Simulation summary

According to r²SCAN+rVV10, the Sr-La-Bi compound SrLa4Bi5 (Immm, orthorhombic) has a product of resistivity and electron mean free path along the least favourable axis of 56.6 ×10⁻¹⁶ Ω m². According to DFT-r2SCAN, the La-Zr-Ta-Ir compound LaZrTaIr2 (I-4m2, tetragonal) has a product of resistivity and electron mean free path along the least favourable axis of 28.4 ×10⁻¹⁶ Ω m².